Simulation summary

Q: What does r²SCAN+rVV10 give for the neutral point defect V_Fe (site 2 of 4) in Fe₁₃Ir₃ [P4/mmm] (32-atom supercell, Ir-rich conditions) (remark: doubtful: it includes the strain energy of another functional's geometry)?
A: The defect formation energy is 1.86 eV.

Q: What does r²SCAN+D3(BJ) give for the neutral point defect Bi_W in Bi₂WO₆ [P4₂/mnm] (36-atom cell, μi = μi(pure element))?
A: The defect formation energy is 6.25 eV.